Compound & Symmetry & System & Theory & Remark & Result \\
\hline
InGa$_{3}$Al$_{2}$As$_{6}$ & #6 & - & PET-OMat-S (machine-learned potential) & - & mean atomic volume 25 A^3/atom \\
Mg$_{5}$Al$_{3}$ & #38 & - & MEAM (force field) & - & mean atomic volume 21 A^3/atom \\
GaAl$_{2}$P$_{3}$ & #156 & - & DFT-HSE06 & - & calculated minimum vertical band gap 3.054 eV \\
wurtzite mercury sulfide & #186 & neutral Hg-on-S antisite (Hg$_{S}$), 36-atom host supercell, S-rich regime & DFT-PBEsol & doubtful & energy of formation 2.3 eV \\
FeB-type titanium monosilicide & - & (1 0 0) surface, 13.1 Å slab & DFT-PBEsol & - & density of states within about 0.2 eV of the Fermi energy 0.556 states/eV per atom \\
AgSe & F-43m & (110) surface, 19.0 Å film & DFT-PBE & - & average nearest-neighbour interatomic distance 2.547 Å; film thickness t from the outermost nuclear positions 17.25 Å; min. internuclear distance 2.516 Å \\
ordered Mg$_{0.75}$Cd$_{0.25}$F$_{2}$ & #10 & neutral vacant F site (Va$_{F}$) (site 4 of 4), 24-site supercell & PBE+D3(BJ) & - & calculated largest gap near E$_{F}$ 3.621 eV; calculated gap between the highest occupied and lowest unoccupied levels 0.000 eV \\
Ta$_{3}$NiSi$_{4}$ & #6 & As at the Si position (As$_{Si}$) (next to 2 Ni, 3 Si and 4 Ta), 25% As substitution & AM05 & - & density of states within about 0.4 eV of the Fermi energy 0.470 states/eV per atom \\
half-Heusler YPdSb & - & neutral vacant Y site (Va$_{Y}$), 24-site supercell & DFT-PBE & - & average outward displacement of the defect's nearest neighbors -0.006 Å; max. displacement of host atoms 0.045 Å \\
Bi$_{2}$ScFeO$_{6}$ & #146 & - & DFT-HSE06 & - & calculated energy gap 3.3 eV \\
ordered Hf$_{0.5}$Zr$_{0.5}$O$_{2}$ & #115 & neutral vacant Hf site (Va$_{Hf}$), 24-site supercell & PBE0@PBE & - & calculated largest gap near E$_{F}$ 3.201 eV; calculated gap between the highest occupied and lowest unoccupied levels 2.106 eV; net spin magnetization integrated over the cell 4 Bohr magnetons; largest on-site spin moment 0.409 Bohr magnetons \\
Sn$_{2}$GeSeTe$_{2}$ & #156 & (11$\bar{2}$0) surface, 8.5 Å slab & DFT-PBEsol & - & conduction band minimum below the vacuum level 4.1 eV \\